DFT results

formula & space group & system & theory & remark & result & observed \\
\hline
TiHf$_2$N$_3$ & I4/mmm & - & GGA-PBE & - & formation energy -1.67 eV atom⁻¹ & - \\
Sn$_2$NiCo$_2$S$_2$ & C2/m & - & GGA-PBE & doubtful: it includes the strain energy of another functional's geometry & mixing energy relative to Ni$_3$Sn$_2$S$_2$ and Co$_3$Sn$_2$S$_2$ in the R-3m structure 18.90 meV per atom & - \\
geikielite (TiMgO$_3$) & R-3 & (0001) facet, 4.7 Å film & GGA-PBE & - & EA 2.10 eV & - \\
ordered AlAs$_{0.5}$Sb$_{0.5}$ & P3m1 & neutral Sb vacancy, 36-atom cell, from the pure elements & SevenNet-0+D3(BJ) (machine-learned potential) & - & E$_{form}$ 1.92 eV & - \\
BaTe2S & P-421m & - & SevenNet-0 (machine-learned potential) & - & formation energy -0.93 eV atom⁻¹ & - \\
GaHf & P-6m2 & (11-20) facet, 10.9 Å film & r²SCAN & - & DOS near E$_F$ (about ±0.2 eV) 0.719 states/eV per atom & - \\
δ-Ni$_2$Al$_3$ & - & (0001) facet, 14.6 Å film & EAM (force field) & - & surface energy σ 1.36 J/m² & - \\
cubic BaF$_2$ & Fm-3m & (1 1 1) facet, 18.0 Å film & HSE06@PBE & - & valence band maximum below the vacuum level 9.00 eV & - \\
Ga5N2P2As & R3m & neutral P vacancy (site 2 of 2), 40-atom cell & r²SCAN & - & mean outward displacement of first-shell atoms from the defect site -0.108 Å; max. displacement of host atoms 0.206 Å & - \\
willemite-II Si3N4 & I-43d & - & GGA-PBEsol & - & cell parameter a 6.457 Å; ρ$_{calc}$ 3.462 g/cc; average nearest-neighbor distance ⟨d$_{NN}$⟩ 1.748 Å; mean separation ⟨d⟩ between silicon and its 4 closest neighbors 1.748 Å & Si3N4 (amorphous): density 3.1 g/cm³ (298 K) \\
ZrTi2C3 & P-3m1 & - & r²SCAN & - & DOS near E$_F$ (about ±0.2 eV) 0.133 states/eV per atom & - \\
ReMoSe$_4$ & Pmma & two-dimensional structure, 1 layer & PBE+D3(BJ) & - & energy of cleavage 0.61 J/m² & - \\
SnO & Pmn21 & sheet, 3 layers & LDA & doubtful: this method may have relaxed the cell to another structure than the given one & electron effective mass m* 0.25 m_0 & - \\
AlGaO$_3$ & R3c & - & PET-OMAD-S (machine-learned potential) & - & atomic volume 9.1 Å³/atom & - \\
AlGaBAs$_3$ & P3m1 & neutral Ga vacancy, 24-atom cell & SCAN & - & largest local spin magnetic moment μ$_{spin}$ 0.252 Bohr magnetons & - \\
Al$_3$N$_2$As & P3m1 & (11-20) facet, 4.9 Å film & GGA-PBEsol & - & theoretical min. direct gap 0.572 eV & - \\
InScYN$_3$ & C2/m & - & PET-OMat-S (machine-learned potential) & without LO-TO splitting & highest Γ-point phonon frequency 541 cm-1 & - \\
CdTe & - & (110) film, about 14 Å thick, with S for the outermost Te & GGA-PBEsol & - & valence band maximum below the vacuum level 5.36 eV & - \\
CuMgPI & Pmm2 & Te at the P position, 12.5% Te & GGA-PBE & doubtful & DOS near E$_F$ (about ±0.4 eV) 0.332 states/eV per atom & - \\
InAlO3 & R3m & - & PBE+D3 & - & electron effective mass m* 0.27 m_0 & - \\
GeTiO$_4$ & P312 & - & WC & doubtful: it includes the strain energy of another functional's geometry & formation energy -2.27 eV atom⁻¹ & - \\
ordered Hg$_{0.5}$Zn$_{0.5}$CO$_3$ & R-3 & Bi at the Hg position, 1 in 4 & SevenNet-0 (machine-learned potential) & - & substitution energy -2.18 eV & - \\
Pd$_5$MgP & P4/mmm & neutral Mg on the P site, 28-atom cell & r²SCAN & - & mean outward displacement of first-shell atoms from the defect site 0.088 Å; max. displacement of host atoms 0.089 Å & - \\
trirutile MgSb$_2$O$_6$ & - & N at the O position (site 1 of 2), 1 in 24 & GGA-PBEsol & - & substitution energy 4.64 eV & - \\